Task: estimate the r2SCAN result for trigonal AsBiHg$_{3}$Na$_{2}$Rb (space group P3m1, trigonal).
Answer: atomic volume 31.0 Å3/atom

Task: estimate the r2SCAN result for monoclinic Au$_{2}$LaLiZn$_{2}$ (space group C2/m, monoclinic).
Answer: atomic volume 19.8 Å3/atom

Q: What does HSE06 give for orthorhombic Ge$_{3}$SiSn$_{6}$ (space group Imm2, orthorhombic) (under an applied pressure of 0.5 GPa)?
A: The atomic volume is 29.4 Å3/atom.

Q: What does Tersoff (force field) give for C3Si (space group Pmma) (+4.5% biaxial strain in the (001) plane) (remark: doubtful: it relaxed to a cell whose proportions differ from the given one's by over 8%)?
A: The atomic volume is 9.3 Å3/atom.

Q: What does r2SCAN give for monoclinic Al$_{6}$As$_{6}$GaN (space group Cm, monoclinic) (uniaxial strain ε = +2.4% along [100])?
A: The atomic volume is 20.7 Å3/atom.

Task: estimate the SevenNet-0 (machine-learned potential) result for tetragonal In$_{5}$LaLi (space group P4/mmm, tetragonal).
Answer: atomic volume 25.6 Å3/atom

Task: estimate the PET-OMAD-S+D3(BJ) (machine-learned potential) result for tetragonal AlBiHfPt$_{2}$Zr (space group I$\bar{4}$, tetragonal) (uniaxial strain ε = -2% along [001]).
Answer: atomic volume 20.1 Å3/atom

Q: What does HSE06 give for monoclinic Ag$_{2}$GeS$_{3}$SeSr (space group P2$_{1}$, monoclinic)?
A: The atomic volume is 23.7 Å3/atom.

Task: estimate the PET-MAD-S 1.6 (machine-learned potential) result for orthorhombic AlCr$_{5}$GaMo (space group Pmm2, orthorhombic) (-2.4% biaxial strain parallel to (001)).
Answer: atomic volume 12.0 Å3/atom

Task: estimate the r2SCAN result for monoclinic Pb4SSeTe2 (space group C2/m).
Answer: atomic volume 31.3 Å3/atom

Task: estimate the r2SCAN result for VWMoMn (space group F-43m).
Answer: atomic volume 13.8 Å3/atom

Q: What does rVV10 give for rhombohedral Re$_{2}$S$_{3}$Se (space group R3m, rhombohedral)?
A: The atomic volume is 19.1 Å3/atom.